(001)-oriented polar orthorhombic HfO2 film (space group Pca2_1) between two short-circuited RhAl(110) electrodes, 8 cation planes thick, CsCl-type RhAl strained to fit the film, abrupt single-domain model, polarization counted from cubic fluorite, polarized from bottom to top, with one O moved from the film's outermost layer into the electrode at the bottom interface, one per 79 Å², neutral cell, planes counted from the interface that the polarization points away from by r²SCAN+rVV10 (remark: not checked against measurements; an electrode reconstructed) → average cation Bader charge in cation layer 7 2.65 e, average cation Bader charge in cation layer 8 2.40 e
ferroelectric Pca2_1 Hf0.5Zr0.5O2(001) film sandwiched between N-terminated TiN(111) electrodes under short-circuit conditions, 8 cation planes thick, ordered alloy, rock-salt TiN strained to fit the film, abrupt single-domain model, polarization counted from cubic fluorite, with 1/2 H added for each outermost cation at its top interface, polarized away from the top interface, planes counted from the interface that the polarization points away from by r²SCAN+rVV10 (remark: not checked against measurements; an electrode reconstructed) → average cation Bader charge in cation layer 7 2.67 e, average cation Bader charge in cation layer 8 2.59 e
short-circuited TiN(111)/wz-AlN(0001)/TiN(111) heterostructure with each electrode terminated by its Ti plane, 8 cation planes thick, rock-salt TiN strained to fit the film, abrupt single-domain model, with 2/3 N added for each outermost cation at its top interface, polarized away from the top interface, planes counted from the interface that the polarization points away from by r²SCAN+rVV10 (remark: not checked against measurements; an electrode reconstructed) → average cation Bader charge in cation layer 7 2.39 e, average cation Bader charge in cation layer 8 1.48 e
short-circuited Mo(110)/Hf0.5Zr0.5O2(001)/Mo(110) capacitor with a polar Pca2_1 film, 8-cation-layer film, cation-ordered, strained bcc Mo electrodes matching the film, abrupt single domain, cubic fluorite taken as zero polarization, P pointing from bottom interface to top, one O added between cation planes 5 and 6 from the bottom, 1 per 79 Å², charge-neutral cell, counting starts at the interface P points away from by r²SCAN+rVV10 (remark: not checked against measurements; the added atom left the layer that it was put in; the defect may be spread over several sites) → average cation Bader charge in cation layer 7 2.66 e, average cation Bader charge in cation layer 8 2.34 e
a shorted capacitor of tetragonal (P4mm) PbTiO3 (001) between SrO-ended SrRuO3(001) electrodes, 17 cation planes thick, ending in TiO2, cubic perovskite SrRuO3 strained to fit the film, abrupt single-domain model, with Nb in place of all the outermost cations at its top interface, polarized away from the top interface, planes counted from the interface that the polarization points away from by r²SCAN+rVV10 (remark: not checked against measurements) → average cation Bader charge in cation layer 7 2.29 e, average cation Bader charge in cation layer 8 1.43 e, average cation Bader charge in cation layer 9 2.29 e, average cation Bader charge in cation layer 10 1.43 e, average cation Bader charge in cation layer 11 2.29 e, average cation Bader charge in cation layer 12 1.43 e
a shorted capacitor of polar (Pca21) Hf0.5Zr0.5O2 (001) between W(110) electrodes, 8 cation planes thick, ordered alloy, bcc W strained to fit the film, abrupt single-domain model, polarization counted from cubic fluorite, polarized from bottom to top, with one added O atom between cation planes 6 and 7 from the bottom, one per 79 Å², neutral cell, planes counted from the interface that the polarization points away from by r²SCAN+rVV10 (remark: not checked against measurements; the added atom left the layer that it was put in) → average cation Bader charge in cation layer 7 2.66 e, average cation Bader charge in cation layer 8 2.36 e
(001)-oriented polar orthorhombic Hf0.5Zr0.5O2 film (space group Pca2_1) between two short-circuited RuAl(110) electrodes, 8 cation planes thick, ordered alloy, CsCl-type RuAl strained to fit the film, abrupt single-domain model, polarization counted from cubic fluorite, with 1/2 F added for each outermost cation at its top interface, polarized away from the top interface, planes counted from the interface that the polarization points away from by r²SCAN+rVV10 (remark: not checked against measurements) → average cation Bader charge in cation layer 7 2.66 e, average cation Bader charge in cation layer 8 2.34 e
a shorted capacitor of wurtzite GaN (0001) between RuO2-ended SrRuO3(001) electrodes, 8 cation planes thick, cubic perovskite SrRuO3 strained to fit the film, single domain, planes counted from the interface that the polarization points away from by r²SCAN+rVV10 (remark: not checked against measurements; an electrode reconstructed; an interface reacted) → average cation Bader charge in cation layer 7 1.62 e, average cation Bader charge in cation layer 8 1.62 e
a shorted capacitor of wurtzite AlN (0001) between Pt(111) electrodes, 8 cation planes thick, fcc Pt strained to fit the film, single domain, with 1/3 O added for each outermost cation at its top interface, polarized away from the top interface, planes counted from the interface that the polarization points away from by r²SCAN+rVV10 (remark: not checked against measurements; an electrode reconstructed; an interface reacted) → average cation Bader charge in cation layer 7 2.40 e, average cation Bader charge in cation layer 8 2.35 e
a shorted capacitor of tetragonal (P4mm) BaTiO3 (001) between Pt(001) electrodes, 17 cation planes thick, ending in BaO, fcc Pt strained to fit the film, abrupt single-domain model, with Pb in place of all the outermost cations at its top interface, polarized away from the top interface, planes counted from the interface that the polarization points away from by r²SCAN+rVV10 (remark: not checked against measurements) → average cation Bader charge in cation layer 7 1.56 e, average cation Bader charge in cation layer 8 2.28 e, average cation Bader charge in cation layer 9 1.56 e, average cation Bader charge in cation layer 10 2.28 e, average cation Bader charge in cation layer 11 1.56 e, average cation Bader charge in cation layer 12 2.28 e
shorted capacitor of polar (Pca21) Hf0.5Zr0.5O2 (001) on Ti-ended TiN(111) and under Ta(110), 8 cation planes thick, ordered alloy, rock-salt TiN and bcc Ta strained to fit the film, abrupt single-domain model, polarization counted from cubic fluorite, polarized away from the top interface, planes counted from the interface that the polarization points away from by r²SCAN+rVV10 (remark: not checked against measurements; the film became distorted at an interface) → average cation Bader charge in cation layer 7 2.54 e, average cation Bader charge in cation layer 8 1.96 e
short-circuited W(110)/ZrO2(001)/W(110) capacitor with a polar Pca2_1 film, 8 cation planes thick, bcc W strained to fit the film, abrupt single-domain model, polarization counted from cubic fluorite, with 1/2 O added for each outermost cation at its top interface, polarized toward the top interface, planes counted from the interface that the polarization points away from by r²SCAN+rVV10 (remark: not checked against measurements) → average cation Bader charge in cation layer 7 2.67 e, average cation Bader charge in cation layer 8 2.43 e
a shorted capacitor of wurtzite Ga0.67Sc0.33N (0001) between Hf-ended HfN(111) electrodes, 8 cation planes thick, ordered alloy with zigzag chains of the rarer cation, rock-salt HfN strained to fit the film, single domain, planes counted from the interface that the polarization points away from by r²SCAN+rVV10 (remark: not checked against measurements; an interface reacted) → average cation Bader charge in cation layer 7 1.24 e, average cation Bader charge in cation layer 8 0.46 e
a shorted capacitor of polar (Pca21) ZrO2 (001) between CoAl(110) electrodes, 8 cation planes thick, CsCl-type CoAl strained to fit the film, abrupt single-domain model, polarization counted from cubic fluorite, polarized from bottom to top, with one O moved from the film's outermost layer into the electrode at the bottom interface, one per 80 Å², neutral cell, planes counted from the interface that the polarization points away from by r²SCAN+rVV10 (remark: not checked against measurements; the electrode is strained by up to 6.5%) → average cation Bader charge in cation layer 7 2.68 e, average cation Bader charge in cation layer 8 2.38 e
a shorted capacitor of wurtzite Al0.86Sc0.14N (0001) between Ta(111) electrodes, 8 cation planes thick, ordered alloy with zigzag chains of the rarer cation, bcc Ta strained to fit the film, abrupt single-domain model, planes counted from the interface that the polarization points away from by r²SCAN+rVV10 (remark: not checked against measurements; an electrode reconstructed) → average cation Bader charge in cation layer 7 2.32 e, average cation Bader charge in cation layer 8 1.95 e
short-circuited Al(110)/ZrO2(001)/Al(110) capacitor with a polar Pca2_1 film, 8 cation planes thick, fcc Al strained to fit the film, abrupt single-domain model, polarization counted from cubic fluorite, polarized from bottom to top, with one O moved from the film's outermost layer into the electrode at the bottom interface, one per 80 Å², neutral cell, planes counted from the interface that the polarization points away from by r²SCAN+rVV10 (remark: not checked against measurements; the electrode is strained by up to 6.5%; an electrode reconstructed) → average cation Bader charge in cation layer 7 2.66 e, average cation Bader charge in cation layer 8 2.14 e
a shorted capacitor of polar (Pca21) HfO2 (001) between Ti-ended TiN(111) electrodes, 8 cation planes thick, rock-salt TiN strained to fit the film, abrupt single-domain model, polarization counted from cubic fluorite, with 1/2 O added for each outermost cation at its top interface, polarized toward the top interface, planes counted from the interface that the polarization points away from by r²SCAN+rVV10 (remark: not checked against measurements) → average cation Bader charge in cation layer 7 2.58 e, average cation Bader charge in cation layer 8 2.11 e
short-circuited Ag(110)/Hf0.5Zr0.5O2(001)/Ag(110) capacitor with a polar Pca2_1 film, film thickness 8 cation planes, ordered cation arrangement, misfit strain taken up by fcc Ag, sharp interfaces, no domain walls, P measured from cubic fluorite and directed away from the interface at plane 1 by r²SCAN+rVV10 (remark: not checked against measurements; the electrode is strained by up to 6.8%; an electrode reconstructed) → average cation Bader charge in cation layer 7 2.67 e, average cation Bader charge in cation layer 8 2.51 e
RhAl(001)/PbZr0.5Ti0.5O3(001)/RhAl(001) capacitor (P4mm film, Rh-terminated electrodes) under short-circuit boundary conditions, 17 cation planes thick, ending in (Zr,Ti)O2, ordered alloy, CsCl-type RhAl strained to fit the film, abrupt single-domain model, planes counted from the interface that the polarization points away from by r²SCAN+rVV10 (remark: not checked against measurements; the electrode is strained by up to 5.2%) → average cation Bader charge in cation layer 7 2.46 e, average cation Bader charge in cation layer 8 1.40 e, average cation Bader charge in cation layer 9 2.46 e, average cation Bader charge in cation layer 10 1.40 e, average cation Bader charge in cation layer 11 2.46 e, average cation Bader charge in cation layer 12 1.40 e
(0001)-oriented wurtzite-type ZnO between Ti(0001) electrodes at zero bias, 8 cation planes thick, hcp Ti strained to fit the film, single domain, planes counted from the interface that the polarization points away from by r²SCAN+rVV10 (remark: not checked against measurements; an electrode reconstructed; an interface reacted) → average cation Bader charge in cation layer 7 0.95 e, average cation Bader charge in cation layer 8 -0.24 e
a shorted capacitor of wurtzite Al0.67Sc0.33N (0001) between IrO2-ended SrIrO3(001) electrodes, 8 cation planes thick, ordered alloy with zigzag chains of the rarer cation, cubic perovskite SrIrO3 strained to fit the film, single domain, polarity named as it started, planes counted from the interface that the polarization points away from by r²SCAN+rVV10 (remark: not checked against measurements; the electrode is strained by up to 5.1%; the film didn't stay uniform, so its phase and any polarization are only the starting ones; an electrode reconstructed; an interface reacted) → average cation Bader charge in cation layer 7 2.23 e, average cation Bader charge in cation layer 8 2.24 e